Calculated properties

r²SCAN+rVV10 run on amorphous SiO2 with free OH (rearranged, 0.7 HF adsorbed per nm²), 1.45 nm² surface cell (remark: a rebuilt layer, which a real surface needn't reach; one patch of a glass that a learned potential made) finished: mean Bader charge before modification of surface Si bonded to 1 F of the added atoms = 3.32 e, avg. Bader partial charge, surface Si carrying 1 added F, after modification = 3.37 e, mean Si–O back-bond length before modification, for back bonds that stay intact, surface Si bonded to 1 of the added F = 1.641 Å, avg. Si-O back bond length, modified surface, intact bonds, surface Si with 1 added F = 1.625 Å
r²SCAN+rVV10 run on GaAs(110) surface with each top-layer Ga capped by one OH and each top-layer As by one H, band of the Ga-O stretch of OH bonded to Ga (mixed with the motion of the slab's own bonds; 6 modes per cell), cell area 1.4 nm² finished: intensity-weighted ⟨ν̃_harm⟩ = 632 1/cm, harmonic wavenumber after deuteration (H → D) = 648 1/cm
LAK on r²SCAN geometries run on amorphous mixed oxide of indium, gallium and zinc in the atomic proportions 3:1:2, O atom (bonded to 3 In and 1 Zn; 2.76 Å from the defect) at interstitial H (charge -1; as H on metal; nearest metals In at 1.7 Å, Ga at 1.9 Å, Zn at 2.9 Å, Ga at 3.0 Å and Ga at 3.2 Å) (remark: such values missed their lab check; a learned potential made the glass; usually not the lowest form at this charge) finished: ¹⁷O quadrupolar coupling constant C_Q = 3.84 MHz
r2SCAN run on In2O3 in the amorphous state, In atom (neighbours O at 2.11, 2.12, 2.12, 2.14 and 2.33 Å; nearest metal In at 3.19 Å; 3.94 Å from the defect) at an O vacancy holding one H (charge 0; as H on metal; the missing O was bonded to 3 In; nearest metals In at 2.1 Å, In at 2.5 Å, In at 2.5 Å, In at 3.3 Å and In at 3.6 Å) (remark: a learned potential made the glass; it may ionize in a larger cell; this form is never the stable one in HSE06) finished: site-projected s spin magnetisation (PAW sphere) = 0.002 electrons, p-orbital spin population in the atom's PAW sphere = 0.002 electrons, d-orbital spin population in the atom's PAW sphere = 0.005 electrons
r2SCAN run on wurtzite ZnO [P63mc], Sb on Zn's site finished: Bader charge of the Sb atom in charge state +3 = 2.80 e, Bader charge of the Sb atom in charge state +2 = 2.38 e, Bader charge of the Sb atom in charge state +1 = 1.98 e
r2SCAN run on LuSi [Cmcm], Si_i center (remark: not checked against measurements) finished: E_f,eff (300 °C, stoichiometric composition) = 3.51 eV
r²SCAN-D4/SMD//B3LYP-D4 with no outer waters run on the aqueous equilibrium [Ru(NO3)(H2O)5]²⁺ + NO3⁻ ⇌ [Ru(NO3)2(H2O)4]⁺ + H2O, ligand, in any protonation state: nitrate (remark: the same calculation in ωB97M-V/SMD missed its lab check; the method's mean absolute error on like measurements is 8.8 log units) finished: lg K for complex formation at 25 °C = 6.2
CCSD(T)//ωB97X-D3(BJ) run on gas-phase dissociative electron attachment e⁻ + Zn(iPr)2 → Zn(iPr)⁻ + iPr (remark: not checked against measurements) finished: thermochemical threshold Eth(0 K) = 1.85 eV
HSE06 run on substitutional O at the Se site in a freestanding 2H-WSe2 monolayer under a tensile biaxial strain of 4% (remark: a lower bound, as the guest's own compounds aren't counted; not checked against measurements) finished: defect formation energy in the neutral charge state, W-rich limit, O2 gas as the O reservoir = -1.62 eV, defect formation energy in the neutral charge state, Se-rich limit, O2 gas as the O reservoir = -0.72 eV
LDA run on magnesium- and tantalum-codoped wurtzite AlN, with 25% and 12.5% of cation sites occupied, respectively, unstressed, disorder represented by a single Al30Mg12Ta6N48 quasirandom cell (remark: the same calculation in r2SCAN+rVV10 missed its lab check) finished: electromechanical coupling coefficient k_t² = 18.9 %
r2SCAN run on ZnGaInO4 [P2/m], N_i center, Ga and Zn ordered in rows, charge +3, C1 symmetry, local vibrational mode: the highest of 3 found about its light atoms, mainly a stretch of O-N (remark: its lab check passed, but had no case like this; further local modes may be missing) finished: harmonic wavenumber shift Δν for ¹⁵N-for-¹⁴N substitution at the defect's nitrogen atom = -25.7 1/cm, harmonic wavenumber shift Δν for ¹⁸O-for-¹⁶O substitution at one oxygen atom 1.25 Å from the defect's nitrogen = -28.3 1/cm
HSE06 on r²SCAN geometries run on amorphous In-Ga-Zn oxide (In:Ga:Zn = 1:1:4), O atom (bonded to 1 In and 3 Zn; 3.13 Å from the defect) at an O vacancy holding one H (charge +1; as H on metal; the missing O was bonded to 1 In, 1 Ga and 2 Zn; nearest metals Ga at 1.9 Å, Zn at 2.0 Å, In at 2.5 Å, Zn at 2.6 Å and Zn at 3.3 Å) (remark: such values missed their lab check; a learned potential made the glass; the sign means little, as η is near 1) finished: ¹⁷O quadrupolar coupling constant C_Q = 3.23 MHz
LAK on r²SCAN geometries run on amorphous In-Ga-Zn oxide (In:Ga:Zn = 3:2:1), O atom (bonded to 3 Ga; 2.71 Å from the defect) at an O vacancy (charge 0; the missing O was bonded to 2 In and 2 Ga; nearest metals In at 2.1 Å, In at 2.1 Å, Ga at 2.1 Å, Ga at 2.4 Å and In at 3.5 Å) (remark: such values missed their lab check; a learned potential made the glass) finished: ¹⁷O quadrupolar coupling constant C_Q = 4.81 MHz
B2GP-PLYP-D3(BJ)//ωB97X-D3(BJ) run on gas-phase dissociative electron attachment e⁻ + WCl5(NCMe) → WCl4(NCMe) + Cl⁻, NCMe: acetonitrile (remark: not checked against measurements) finished: thermochemical threshold Eth(0 K) = -0.80 eV
PBE0-D3(BJ)//ωB97X-D3(BJ) run on dissociative electron ionisation of an isolated GaCl2Br molecule into GaCl2⁺, atomic bromine and 2 outgoing electrons (remark: not checked against measurements) finished: thermochemical threshold Eth(0 K) = 11.69 eV
HSE06-D3(BJ)//r²SCAN+rVV10 run on (100) surface of Si0.5Ge0.5 in the 2×1 reconstruction with one H at each end of every dimer, etch step (*GeH)(*Si)2SiH + HF(g) → (*Si)2SiHF + *GeH2 (HF breaking the Si-Ge dimer bond), Si site with initial bond lengths Si–H 1.49 Å, Si–Si 2.35 and 2.36 Å, Si–Ge 2.46 Å, cleavage of the 2.46 Å bond, 1.22 nm² surface cell (remark: its k-points omit Γ, so the gap may be too wide; one random arrangement of the alloy) finished: computed electronic gap of the starting thin slab model, counting surface states = 2.07 eV, energy of the highest occupied state of the initial slab, referenced to vacuum = -5.26 eV, position of the slab's lowest empty level prior to reaction, with the vacuum level set to zero = -3.19 eV, computed E_gap (thin slab, incl. surface states, TS) = 1.94 eV, computed thin-slab band gap including surface states with the products adsorbed = 2.11 eV